DFT results

With r2SCAN, we obtain for MgCuO2 [P4/mmm] a lowest q = 0 optical phonon frequency ν_opt (minus sign if imaginary) of -213.5 1/cm. With r2SCAN, we obtain for Zr3MoIr2 [Cmmm] (on the lattice of Ti3MoIr2) a lowest q = 0 optical phonon frequency ν_opt (minus sign if imaginary) of 113.3 1/cm.